First-principles data

crystal	system	method	remark	result
Mo(CH3)Cl3* + H* → MoCl3* + CH4* step on the (110) surface of Mo	-	harmonic transition-state theory on optB88-vdW//rev-vdW-DF2	the same calculation in rev-vdW-DF2 missed its lab check on barriers; probably too high; only an estimate, as no saddle converged; further bonds break past the saddle	log10 of the reverse rate constant in s⁻¹ at 300 °C, per site at unit coverages 8.7
surface reaction AlH(CH3)2Cl* + TiCl3* → Al(CH3)2Cl* + TiHCl3* on the Al-terminated γ-TiAl(110) surface	-	harmonic transition-state theory on rev-vdW-DF2	this method missed its lab check on barriers; the barrier may be far too high, as the path may not begin at the reactant's lowest pose; the path may not begin at the reactant's pose; no saddle, as the path falls straight to the products	log10 of the reverse rate constant in s⁻¹ at 300 °C, per site at unit coverages 4.4
bond scission in Ti(CH3)2* giving Ti(CH3)* and CH3* on C49-TiSi2(021) terminated by Si atoms (lattice constants a < c < b)	-	harmonic transition-state theory on rev-vdW-DF2	this method missed its lab check on barriers; the path may not begin at the reactant's pose; DFT didn't follow the whole path	log10 of the reverse rate constant in s⁻¹ at 300 °C, per site at unit coverages 6.4
the reaction AlH2(Me-amd)* → AlH(Me-amd)* + H* on Rh(111)	Me-amd: N,N'-dimethylacetamidinate	harmonic transition-state theory on optB88-vdW//rev-vdW-DF2	the same calculation in rev-vdW-DF2 missed its lab check on barriers; the path may not begin at the reactant's pose; no saddle was found on the path	log10 of the reverse rate constant in s⁻¹ at 300 °C, per site at unit coverages 12.7; log10 of the reaction probability per gas-surface collision at 300 °C 0.0
decomposition of adsorbed HBr to Br and H adatoms on the Si-terminated (10-11) face of hexagonal-phase MoSi2	-	harmonic transition-state theory on r2SCAN+rVV10//rev-vdW-DF2	the same calculation in rev-vdW-DF2 missed its lab check on barriers; the surface itself rearranges	log10 of the reverse rate constant in s⁻¹ at 300 °C, per site at unit coverages -3.1
reaction H2* + Cl* → HCl* + H* on Ir(111) precovered with 5.8 I per nm²	periodic surface cell of 1.03 square nanometres	harmonic transition-state theory on rev-vdW-DF2	this method missed its lab check on clean surfaces' barriers	log10 of the reverse rate constant in s⁻¹ at 300 °C, per site at unit coverages 6.1
the reaction RuH2(PF3)* → RuH(PF3)* + H* on Ru(0001)	-	harmonic transition-state theory on r2SCAN+rVV10//rev-vdW-DF2	the same calculation in rev-vdW-DF2 missed its lab check on barriers; a bond is so stretched that an adsorbate may be little more than its pieces; a ligand is bound by another atom than usual; the barrier may be too low, as DFT didn't follow the whole path	log10 of the reverse rate constant in s⁻¹ at 300 °C, per site at unit coverages 6.9
reaction CH2C* → CH2* + C* on Si-terminated HfSi(210) (axes b < c < a)	-	harmonic transition-state theory on rev-vdW-DF2	this method missed its lab check on barriers; the surface itself rearranges	log10 of the reverse rate constant in s⁻¹ at 300 °C, per site at unit coverages 1.7